Simulation summary

Calculations on 1,3-dimethylimidazol-2-ylidene adsorbed on bare Co(0001) (coverage 1.19 per nm², intact) with vdW-DF2 yield a shortest bond from adsorbate C to surface Co of 2.02 Å.

Calculations on Al/Co-terminated CoAl(110) with adsorbed CH₃N(C)CH₂ with rev-vdW-DF2 yield a shortest bond from adsorbate C to surface Co of 1.77 Å, a shortest bond from adsorbate C to surface Al of 2.45 Å, a longest C-N bond length within the adsorbate of 1.46 Å and a C-H bond length within the adsorbate of 1.10 Å.

Calculations on chain-C6 adsorbed on Co/Si-terminated CoSi(100) (chain-C6: a chain of bare carbon atoms) with rev-vdW-DF2 yield a shortest bond from adsorbate C to surface Co of 1.82 Å, a shortest bond from adsorbate C to surface Si of 1.85 Å and a longest C-C bond length within the adsorbate of 1.33 Å.